Computed values

FE PbZr0.5Ti0.5O3 (tetragonal, P4mm, (001) orientation) between the Ir-terminated faces of two IrAl(001) electrodes shorted together, 17 cation planes thick, ending in (Zr,Ti)O2, ordered alloy, CsCl-type IrAl strained to fit the film, abrupt single-domain model
functional: r2SCAN+rVV10
remark: not checked against measurements; the electrode is strained by up to 5.7%; sensitive to the k-mesh; carriers spilled into the film in r2SCAN+rVV10, so barriers and fields reflect a pinned band edge, not the interface
electric displacement field in the film's middle: 72.5 μC/cm²

short-circuited Cr/o-ZrO2/Cr heterostructure (polar Pca2_1 phase, all layers (111)-oriented), 6 cation planes thick, bcc Cr strained to fit the film, abrupt single-domain model, polarization counted from cubic fluorite
functional: r2SCAN+rVV10
remark: not checked against measurements; the electrode is strained by up to 6.5%; an electrode reconstructed; sensitive to spin
electric displacement field in the film's middle: 39.7 μC/cm²